O10Sb2TaV (space group Cm)
functional: r2SCAN
remark: doubtful: it includes the strain energy of another functional's geometry
energy of mixing ΔE_mix (reference states: TaSbO5 and VSbO5, both in space group Pm): -3.793 meV atom⁻¹